DFT results

When GeSi3 (space group Cmme) is calculated with MACE-MPA-0 (machine-learned potential), the volume per atom is 22.1 Å3/atom. When AuClCs4I2 (space group P2/m) is calculated with r2SCAN meta-GGA, the minimum optical phonon frequency ω_min at the Γ point (imaginary modes negative) is 19.70 cm-1, the average ε∞ is 2.784 and the polarization-averaged long-wavelength refractive index is 1.668. We ran PBEsol+D3(BJ) on Br2Cl3IK2S (space group Fmm2) (remark: doubtful: it includes the strain energy of another functional's geometry) and found that its enthalpy of formation is -1.14 eV/atom. We ran vdW-DF-cx on PtSe3TaTe (space group Cm) (biaxial ε∥ = -1.2%, (100) plane) and found that its total energy per atom referenced to zero strain is 2.855 meV per atom and its mean in-plane stress σ∥ (positive = tensile) is -1.651 GPa. We ran HSE12s on ReTa2V3 (space group R-3m) and found that its volume per atom is 15.1 Å3/atom. We ran r2SCAN meta-GGA on Ta2V2W (space group R-3m) and found that its ρab (phonon-limited, 300 K) is 19.30 uOhm cm, its phonon-limited electrical resistivity ρc at room temperature is 19.99 uOhm cm, its electron-phonon coupling parameter is 0.869 and its mean free path of electrons at room temperature is 3.030 nm. When IrNiSb (space group P4/nmm) is calculated with PET-OMat-S (machine-learned potential) (remark: doubtful: the cell is unstable against strain in DFT), the elastic modulus C11 is 199.5 GPa, the elastic modulus C12 is 164.2 GPa, the elastic modulus C13 is 157.2 GPa, the elastic modulus C33 is 236.7 GPa and the elastic modulus C44 is -32.79 GPa. When Al2BaSe2Te2 (space group Cccm) (uniaxially strained by +1% along [100]) is calculated with PET-OMAD-S (machine-learned potential), the volume per atom is 31.6 Å3/atom. When N3Ta2V (space group R32) is calculated with r2SCAN meta-GGA, the volume per atom is 10.1 Å3/atom. When Nb4S3Se5 (space group P3m1) is calculated with r2SCAN+D3(BJ) (remark: without LO-TO splitting), the highest Γ-point phonon frequency is 372 cm-1. We ran r2SCAN meta-GGA on defect chalcopyrite CdAl2S4 (space group I-4) and found that its calculated density is 3.072 g cm⁻³, its nearest-neighbor distance averaged over all atoms is 2.299 Å, its lattice constant a is 5.597 Å, its lattice constant c is 10.16 Å and its average S-site bond length (3 nearest neighbors) is 2.355 Å. In experiments on it, the density is 3.04 g/cm³ (tetragonal, experimental) and a = 5.564, c = 10.32 Å (defect chalcopyrite, 298 K). When GaV (space group Cmmm) is calculated with HSE06 hybrid DFT, the calculated band gap is 0.00 eV. When GaV (phase not stated) is measured, the band gap is 0 eV (a metal, no gap). When AlTa4W5 (space group P4/mmm) (biaxial ε∥ = +1%, (001) plane) is calculated with EAM (force field) (remark: without LO-TO splitting), the highest Γ-point phonon frequency is 260 cm-1. We ran WC on V3W5 (space group P4/mmm) (on the lattice of Ta3W5) and found that its density of states N(E) averaged over approximately EF ± 0.2 eV is 0.623 states/eV per atom. We ran HSE06 hybrid DFT on AuHf (space group P4/nmm) (keeping the TaAu lattice) and found that its density of states N(E) averaged over approximately EF ± 0.2 eV is 0.428 states/eV per atom. When AlBGa2N4 (space group P-42m) (biaxial ε∥ = -0.75%, (001) plane) is calculated with r2SCAN meta-GGA, the lattice constant a is 4.221 Å, the lattice constant c is 4.283 Å, the calculated density is 5.077 g cm⁻³, the nearest-neighbor distance averaged over all atoms is 1.742 Å, the minimum distance from B to its nearest neighbors is 1.641 Å and the maximum first-shell bond length around boron is 1.641 Å. When HfSi2Ta3 (space group Fmm2) is calculated with r2SCAN+SOC, the density of states N(E) averaged over approximately EF ± 0.4 eV is 0.503 states/eV per atom. When AlInZnZr (space group Pmmm) is calculated with HSE12s, the density of states N(E) averaged over approximately EF ± 0.2 eV is 0.225 states/eV per atom and the mean Fermi speed is 9.218 10⁵ m/s. We ran r2SCAN meta-GGA on GeMg2P4Si (space group I-4) (keeping the Mg2SnSiP4 lattice) and found that its calculated band gap is 1.80 eV. When RuSbTa (space group F-43m) (uniaxially strained by +2.4% along [001]) is calculated with r2SCAN meta-GGA, the calculated lowest direct bandgap is 2.058 eV. When Al3As2Sb (space group Imm2) (biaxial ε∥ = +3%, (010) plane) is calculated with r2SCAN meta-GGA, the total energy per atom referenced to zero strain is 19.55 meV per atom and the mean in-plane stress σ∥ (positive = tensile) is 4.052 GPa. When MgO2Zn (space group R3m) (biaxial ε∥ = +1%, (0001) plane) is calculated with DFT-LDA, the volume per atom is 11.5 Å3/atom. We ran SCAN0 on Ba3Nb2O9Sr (space group P-3m1) ((10-10) plane strained biaxially by -4.5%, remaining dimensions unchanged) and found that its calculated lowest direct bandgap is 5.716 eV. We ran r2SCAN meta-GGA on Al5CoLa (space group P4/mmm) (at p = 6 GPa) and found that its volume per atom is 17.4 Å3/atom. When Rh3Ti (space group Pm-3m) (uniaxially strained by +1.5% along [111]) is calculated with HSE03, the minimum optical phonon frequency ω_min at the Γ point (imaginary modes negative) is 159.0 cm-1. When AlAs2Ga2P (space group Imm2) is calculated with PET-OMAD-S (machine-learned potential) (remark: without LO-TO splitting), the highest Γ-point phonon frequency is 407 cm-1. We ran MACE-MPA-0 (machine-learned potential) on VWRhPt (space group Pmmm) and found that its minimum optical phonon frequency ω_min at the Γ point (imaginary modes negative) is 98.52 cm-1. We ran DFT (PBEsol) on BaCu3O4 (space group Cmmm) and found that its density of states N(E) averaged over approximately EF ± 0.4 eV is 0.328 states/eV per atom, its spin polarization near EF is 4.50 % and its maximum site-projected spin moment is 0.207 Bohr magnetons. When Cu4InLu (space group F-43m) (biaxial ε∥ = +3.6%, (001) plane) is calculated with PET-MAD-S 1.6 (machine-learned potential), the volume per atom is 15.4 Å3/atom. We ran r2SCAN meta-GGA on Cl2I4Rb2Ti (space group C2/m) and found that its average Ti-site bond length (2 nearest neighbors) is 2.310 Å. When AgCaSb (space group P63mc) is calculated with mBEEF (remark: doubtful: the gap is so narrow that the bands may be inverted), the electron effective mass m* is 0.32 m_e. When O6PbSc2Zr (space group R3) is calculated with DFT (PBEsol), the calculated band gap is 3.18 eV.